Computed values

hybrid DFT (HSE06) run on SiO2/Si0.75Ge0.25(110) stack with the Si0.75Ge0.25 coherently strained to silicon, Si atom (bonded to 4 O at 1.58 to 1.74 Å; 2.3 Å from the defect's centre; 2.4 Å into the amorphous SiO2 from the interface) at interstitial H (charge +1; 1.3 Å into the amorphous SiO2 from the interface) in a stack (remark: one small model of the interface) finished: ground-state IAO charge of Si = 1.84 e
r2SCAN+rVV10//rev-vdW-DF2 run on CH3I(ads) → CH3(ads) + I(ads) on Si-terminated C54-phase TiSi2(111) (remark: not checked against measurements) finished: reaction energy for separately adsorbed reactants and products = -1.24 eV
PBE0-D3(BJ)/SMD//B3LYP-D4 run on the aqueous cleavage of the Si-H bond of Si(AsH2)(SiH3)(OH)-H (a cluster model of silicon with arsenic) by water, 3 further explicit waters, in pure water, associative path (remark: this method missed its lab check; the change with temperature is unreliable) finished: log10(k_Eyring/s⁻¹) per bond at 80 °C in pure water = -1.8, log10(k_Eyring/s⁻¹) per bond at 160 °C in pure water = -0.9
hybrid DFT (HSE06) run on zincblende SiC, vacancy–O defect pair (V_C–O_C), lowest-energy configuration for each charge state (remark: not checked against measurements) finished: lowest eigenvalue of the elastic dipole tensor in charge state 0 (positive for lattice expansion) = -27.0 eV, P_2 (q = 0), elastic dipole tensor eigenvalue with P_1 ≤ P_2 ≤ P_3 (positive for expansion) = 3.8 eV, P_1 in the 0 charge state (elastic dipole principal values ordered P_1 ≥ P_2 ≥ P_3, positive for dilatation of the crystal) = 15.6 eV
DFT (LDA) run on Ti/C co-substituted wurtzite AlN (2.08% of cation sites Ti, 2.08% of anion sites C), zero external stress, random alloy modelled by one Al47TiCN47 SQS (remark: the same calculation in r2SCAN+rVV10 missed its lab check) finished: high-frequency dielectric constant perpendicular to the c axis = 4.56, ε_zz^∞ (z ∥ c) = 4.87
RPBE//rev-vdW-DF2 run on NH2/PtSi(011), Si-terminated (axes b < a < c), lateral cell area: 1.58 nm² (remark: not checked against measurements; the surface itself rearranges; at best metastable in rev-vdW-DF2; may be far too high, as forms that rebuild the surface were set aside) finished: adsorbate formation energy averaged over the layer, 12.7 nm⁻², with chemical potentials set by NH3(g) and H2(g) = 0.36 eV, adsorbate formation energy averaged over the layer, 13.3 nm⁻², with chemical potentials set by NH3(g) and H2(g) = 0.61 eV
ωB97M-V/C-PCM//B3LYP-D4 run on aqueous cleavage of the Hf-O bond of Hf(OH)3-OY(OH)2(H2O) (a cluster model of doped or mixed HfO2) by HF, 3 added explicit waters, c(etchant) = 1 mol/L, via initial addition of the new group to the metal (remark: this method missed its lab check; the metal has fewer neighbors than in many solids, so may react far more easily than its film; the metal may hold too few waters; ωB97M-V's barriers on metals are below measured ones; forms with a further bridge, which can be much lower, were left out) finished: ΔG‡ at 25 °C (maximum rise in G from the reactants or any prior minimum) = 68.8 kJ mol⁻¹, log10 k (Eyring, per bond, k in s⁻¹, 25 °C, 1 M etchant) = 0.7
HSE06 on r2SCAN geometries run on a-InGaZnO4 at a low density of 5.24 g/cm³, Zn atom (bonded to 4 O; to 5 O without the defect; 2.44 Å from the defect) at an O vacancy holding one H (charge +1; as H on metal; the missing O was bonded to 2 In and 2 Zn; nearest metals Zn at 1.7 Å, In at 2.3 Å, Zn at 2.4 Å, In at 2.8 Å and Zn at 4.3 Å) (remark: such values missed their lab check; a learned potential made the glass; includes a lasting rearrangement of the glass) finished: zinc-67 quadrupolar coupling C_Q = -27.4 MHz
B2GP-PLYP-D3(BJ)//ωB97X-D3(BJ) run on gas-phase DEA channel AsO(OH)2 + e⁻ → AsO(OH)⁻ + OH (remark: not checked against measurements) finished: thermodynamic threshold energy at 0 K = 0.51 eV
DFT (r2SCAN) run on cubic SiC (3C, F-43m) doped with 4.5×10²⁰ cm⁻³ Bi (0.926% of the C sites), neutral dopants on a regular lattice, r2SCAN cell of the dopant-free crystal (remark: not checked against measurements) finished: average linear lattice strain if the cell were allowed to relax = 0.358 %, doping-induced linear strain coefficient β (ε = βN) = 8.00 Å³, computed bandgap shift caused solely by the dopants' lattice strain = 0.007 eV
DFT (r2SCAN) run on amorphous Ga-Zn oxide (Ga:Zn = 2:1), O atom (bonded to 3 Ga; 2.94 Å from the defect) at interstitial H (charge -1; as a hydroxyl; nearest metals Ga at 2.4 Å, Zn at 2.4 Å, Ga at 2.7 Å, Ga at 2.9 Å and Ga at 2.9 Å) (remark: such values missed their lab check; a learned potential made the glass; metals trap two of the electrons, and in HSE06 such forms are almost never as stable as charge +1; includes a lasting rearrangement of the glass) finished: ¹⁷O NMR quadrupolar coupling parameter C_Q = 4.70 MHz, EFG asymmetry parameter η = 0.25
PBEsol + Boltzmann transport run on AlB2 (P6/mmm) (remark: the same calculation in r2SCAN missed its lab check) finished: a-axis electron mean free path at 295 K, ρλ/ρ_ph = 29.2 nm, c-axis electron mean free path at 295 K, ρλ/ρ_ph = 21.0 nm, current-weighted electron MFP along a at 295 K = 31.9 nm, electron mean free path along [001], weighted by contribution to the current, at 295 K = 26.2 nm
RPBE on rescaled r2SCAN geometries run on RuAl (Pm-3m), freestanding 0.75-nm-thick (100)-oriented thin film, 5 atomic layers, Al-terminated on both sides, ordered N adlayer of 5.6 atoms/nm² on the top surface, T = 300 K, transport along [011] (remark: not checked against measurements) finished: ballistic-limit G/W = 6.93 G₀/nm, ballistic conductance normalised to cross-sectional area = 0.711 ×10¹⁵ S/m², per-area ballistic conductance ratio (G/A)/(G/A)_bulk = 0.536, CRTA conductivity divided by the bulk value at identical τ = 0.539, ballistic conductance relative to the clean film along the same crystal direction = 1.54
r2SCAN+rVV10 run on gaseous acetylacetone (enol) (Hacac), O atom (bonded to H and C; donating an H bond to O), gas phase, single molecule finished: O–H bond length = 1.04 angstrom, O–C bond length = 1.31 angstrom, H-to-acceptor separation in the H bond donated to oxygen = 1.49 angstrom
rev-vdW-DF2 run on SiCH3 adsorbed on the mixed cobalt/silicon-terminated (100) face of CoSi already covered with 7.7 oxygen atoms per square nanometer, lateral cell area: 1.17 nm² (remark: this method missed its lab check on clean surfaces; the surface itself rearranges; the layer rearranges into a lower form than its reference) finished: formation energy referenced to gas-phase CH4, SiH4 and H2 = -0.63 eV, ΔE_ads relative to the clean surface (positive = weaker adsorption) = -0.30 eV
DFT (r2SCAN) run on additional H atom in a-Ru50Ta50, ensemble average over cells, no zero-point contribution (remark: this method missed its lab check on diffusion barriers; for H in metallic glasses such barriers are mostly above the measured ones; a learned potential made the glass) finished: energy barrier to permeation per permeating atom measured from gas-phase H2 = 0.22 eV, activation barrier for diffusion = 0.55 eV
rev-vdW-DF2 run on TiN(111) with 1 ML NH on the next N sites and adsorbed CH2, 1.08 intact molecules per nm² (remark: not checked against measurements; an idealized termination; at best metastable, as a reacted form is lower in r2SCAN+rVV10) finished: adsorption energy, defined as E(adsorbate/surface) − E(surface) − E(free adsorbate) = -2.64 eV
ωB97M-V/SMD//B3LYP-D4 run on third transition state in the aqueous cleavage of the Ge-O bond of Ge(OH)3-OH by F⁻, 3 further explicit waters, etchant at 1 mol/L, associative path; at this point: Ge-O breaks and H transfer finished: Ge–O(leaving group) Wiberg bond index = 0.29, IAO-derived charge of the germanium center = 1.75 e, intrinsic atomic orbital (IAO) charge of the departing oxygen = -0.72 e
PBEsol on r2SCAN geometries run on InAs (P6_3mc), cubic stacking inclusion, four layers thick, on (0001), both interfaces combined (remark: not checked against measurements) finished: fault energy per unit area = -63.4 mJ/m²
DFT (r2SCAN) run on In-Ga-O in the amorphous phase (In:Ga at. ratio 2:1), O atom (bonded to 4 In; 3.26 Å from the defect) (the higher in shift of 2 such) at interstitial H (charge +1; as a hydroxyl; nearest metals In at 2.4 Å, In at 2.6 Å, In at 2.7 Å, In at 2.7 Å and Ga at 2.9 Å) (remark: not checked against measurements; a learned potential made the glass; without the cell's charged background, about 0.2 eV higher per unit of positive charge; with the core hole its sign may differ) finished: initial-state chemical shift of the O 1s binding energy from its mean in the defect-free film = -0.06 eV, ΔE_B(O 1s, initial state) with respect to the same site in the defect-free cell = 0.16 eV
r2SCAN molecular dynamics run on dimerized Si(100) (2×1) with a single F chemisorbed on every dimer atom, one impact of a neutral 25 eV Ar atom, incident along the normal, aimed at a point 0.1 Å from the highest atom, which is F, on a line that passes 0.11 Å from F 1.5 Å above the top and 0.60 Å from Si at the top, slab at 0 K, depths below the host's highest atom, negative above it (remark: one trajectory, not a mean) finished: projectile depth at 1.2 fs = -4.74 angstrom, projectile depth at 7.1 fs = -4.09 angstrom, projectile depth at 13.1 fs = -3.44 angstrom, projectile depth at 19.9 fs = -2.81 angstrom, projectile depth at 21.6 fs = -2.70 angstrom, projectile depth at 47 fs = -2.23 angstrom
transition-state theory on rev-vdW-DF2//r2SCAN+rVV10 run on clean amorphous Al2O3, reaction MoCl5 → MoCl4* + Cl*, A = 1.11 nm², P = 10 Pa (remark: this method missed its lab check on sticking probabilities; an upper limit; no saddle was found; one patch of a glass that a learned potential made; the adsorbed molecule has a nearly broken bond) finished: lg(r_net / s⁻¹) per site, competing pathways excluded, T = 150 °C = 4.2, lg(r_net / s⁻¹) per site, competing pathways excluded, T = 250 °C = 4.1, lg(r_net / s⁻¹) per site, competing pathways excluded, T = 350 °C = 4.1, lg(r_net / s⁻¹) per site, competing pathways excluded, T = 450 °C = 4.1
BEEF-vdW on rescaled rev-vdW-DF2 geometries run on diffusion of subsurface O toward the Al(111) surface, O coverage 2.0 nm⁻², lowest-energy subsurface site (depth ≤ 2.15 Å) → lowest-energy adsorption site finished: effective barrier for the overall process, ZPE not included = 1.06 eV
PBEsol ΔSCF on r2SCAN+rVV10 geometries run on monoclinic HfO2(-111) hydroxylated to 2.3 bridged and 2.3 terminal OH groups/nm², O atom (in C5HF6O2; bonded to C, and to Hf of the surface; one of 2 alike) of reacted hexafluoroacetylacetone (enol) (split into C5HF6O2 (on Hf) and H (on O)), adsorbate coverage of 0.76 per nm² (remark: its lab check passed, but had no case like this; other products may be lower) finished: O 1s XPS binding energy referred to the vacuum level of the surface before adsorption and calibrated to a single measured peak = 537.22 eV, O 1s CLS relative to the substrate component = 1.87 eV